Calculated properties

DFT-PBEsol gives GaB2P3 [P3m1] a G_Hill of 87.50 GPa, an E_Hill of 212.4 GPa, a stiffness matrix element C11 of 231.3 GPa, a stiffness matrix element C12 of 52.88 GPa, a stiffness matrix element C13 of 60.61 GPa and a stiffness matrix element C33 of 314.9 GPa.